At the PBE level, SbAlPAs [P3m1] shows a volume of 28.5 Å³/atom.
According to PET-OMat-S (machine-learned potential), orthorhombic ordered Mg₀.₅Zn₀.₅Se [Imma] has a volume of 20.2 Å³/atom.
According to PET-OMat-S (machine-learned potential), AlB2-type BaGa₂ has a lowest optical phonon at the zone centre (negative if imaginary) of 63.92 cm⁻¹.
According to SevenNet-0 (machine-learned potential), tetragonal K2 Nb1 O6 Ta1 [P4/mmm] has a volume of 13.2 Å³/atom.
According to r²SCAN, monoclinic Mo4 Nb1 Ti1 [P2/m] (P = 3 GPa) has a volume of 15.8 Å³/atom.
Measurements on CuInS0.5Se1.5 (alloy, I-42d) find a band gap of 1.0 eV (film, spray pyrolysis). According to HSE06, monoclinic Cu2 In2 S1 Se3 [C2] has a calculated smallest direct gap of 0.581 eV.
According to PBEsol, tetragonal Ca2 O6 Ti1 Zr1 [P4/mmm] has a shear modulus (Hill average) of 96.47 GPa, a Young's modulus (Hill average) of 244.8 GPa, an elastic constant C11 of 301.4 GPa, an elastic constant C12 of 146.8 GPa and an elastic constant C13 of 85.44 GPa.
According to MACE-MPA-0 (machine-learned potential), tetragonal Nb1 S4 Ti1 [P4̄m2] has a lowest optical phonon at the zone centre (negative if imaginary) of 51.21 cm⁻¹.